Within r2SCAN+rVV10, Al3CuPN5 in #4 is found to have a volume of 10 Å³ per atom.